First-principles data

| Formula | Case | Functional | Remark | Result |
|---|---|---|---|---|
| bare α-Al2O3(0001) | surface O atom (bonded to 3 Al, and to Si of the adsorbate; 0.1 Å above the adsorbate-free surface's top heavy atom; one of 3 alike) beside reacted Si2Cl6 (split into Cl5Si2 (on Al and O) and Cl (on Al)), coverage 0.73 per nm² | r²SCAN ΔSCF on r²SCAN+rVV10 geometries | its lab check passed, but had no case like this; other products may be lower | core-level O 1s binding energy (from the vacuum level of the adsorbate-free surface, calibrated to one measured line) 536.78 eV; core-level O 1s binding-energy shift (relative to the substrate's own line) 1.44 eV; initial-state part of the O 1s shift (relative to the substrate's own line) 1.56 eV; final-state (screening) part of the O 1s shift (relative to the substrate's own line) -0.12 eV |
| non-crystalline SiO<sub>2</sub> carrying 4.1 Si-CH<sub>3</sub> terminations per nm² of surface | surface O atom (bonded to 2 Si; 2.9 Å below the adsorbate-free surface's top heavy atom) beside reacted acetylacetone (enol) (turned into C6H11O2 (with CH3 from the slab, on Si)), coverage 0.69 per nm² | r²SCAN ΔSCF on r²SCAN+rVV10 geometries | its lab check passed, but had no case like this; one small patch, and a learned potential made the glass; other products may be lower | core-level O 1s binding energy (from the vacuum level of the adsorbate-free surface, calibrated to one measured line) 537.36 eV; core-level O 1s binding-energy shift (relative to the substrate's own line) 0.02 eV; initial-state part of the O 1s shift (relative to the substrate's own line) -0.12 eV; final-state (screening) part of the O 1s shift (relative to the substrate's own line) 0.14 eV |
| amorphous Si2N2O with 1.7 NH2, 3.4 OH and 3.4 NH per nm² | O atom (in C5HF6O2, which has no bond to the surface; bonded to C; accepting an H bond from O; one of 2 alike) of reacted hexafluoroacetylacetone (enol) (split into C5HF6O2 (with no bond to the surface) and H (on N)), coverage 0.85 per nm² | HSE06 ΔSCF on r²SCAN+rVV10 geometries | its lab check passed, but had no case like this; one small patch, and a learned potential made the glass; the surface is metastable, as it has a lower form; other products may be lower | core-level O 1s binding energy (from the vacuum level of the adsorbate-free surface, calibrated to one measured line) 535.88 eV; core-level O 1s binding-energy shift (relative to the substrate's own line) -0.43 eV |
| hydroxylated monoclinic HfO<sub>2</sub> (-111) facet with 2.3 terminal OH and 2.3 μ-OH groups per nm² | surface O atom (bonded to 2 Hf, and to Hf of the adsorbate; 0.6 Å below the adsorbate-free surface's top heavy atom) beside the adsorbed product of the step O-H* + HfBr4 → O-HfBr3* + HBr, coverage 0.76 per nm² | PBEsol ΔSCF on r²SCAN+rVV10 geometries | its lab check passed, but had no case like this; the product may have lower forms | core-level O 1s binding energy (from the vacuum level of the adsorbate-free surface, calibrated to one measured line) 535.20 eV; core-level O 1s binding-energy shift (relative to the substrate's own line) -0.15 eV |